First-principles data

- BiPd2La (Pmmn): r2SCAN enthalpy of formation -0.81 eV atom⁻¹
- SnAt2 (P63mc): r2SCAN+rVV10 enthalpy of formation -0.38 eV atom⁻¹
- ThSbSe (P4/nmm): r2SCAN+rVV10 enthalpy of formation -1.47 eV atom⁻¹
- FeNa2S2 (Ibam): r2SCAN enthalpy of formation -1.06 eV atom⁻¹
- SnPd3Mn2 (C2/m): r2SCAN enthalpy of formation -0.51 eV atom⁻¹
- Bi2PbK2O6 (C2/m): r2SCAN enthalpy of formation -1.29 eV atom⁻¹
- GaIn2Na3O6 (C2/m): r2SCAN enthalpy of formation -1.92 eV atom⁻¹
- VPbF6 (P-1): r2SCAN+U enthalpy of formation -2.86 eV atom⁻¹